Crystal  Space group  Method  B0 [GPa]
trigonal Sc₂MnCo₃  P3̄m1  PET-OMat-S (machine-learned potential)  121